Calculated properties

## CrMnRhGe [F$\bar{4}$3m]
r2SCAN with spin–orbit coupling results
orbital moment μ$_L$ of Cr for spins parallel to the a axis: -0.006 μ_B
orbital moment μ$_L$ of Mn for spins parallel to the a axis: 0.012 μ_B
orbital moment μ$_L$ of Rh for spins parallel to the a axis: 0.018 μ_B